PET-OMat-S (machine-learned potential) predicts that CaHfIr (P4/nmm) has a bulk modulus of 68 GPa.
PBEsol+DMFT predicts that TiCu5Sb (P4/mmm) has a largest lasting moment of a d shell in the paramagnet of 0.469 μB, a largest instantaneous moment of a d shell of 1.721 μB and a mass enhancement of the quasiparticles of 1.218.
HSE06 predicts that Rb2AuH5 (I4mm) (+2.4% biaxial strain in the (001) plane) has a computed smallest direct gap of 2.615 eV, an energy relative to the unstrained cell of 1.541 meV/atom and a mean in-plane stress, positive in tension of 0.499 GPa.
r²SCAN+rVV10 predicts that Hf5NbAu2 (P-4m2) has a density of states within about 0.4 eV of the Fermi level of 0.741 states/eV per atom and an energy of mixing from Nb3Au and Hf3Au in the Pm-3n structure of -22.12 meV/atom.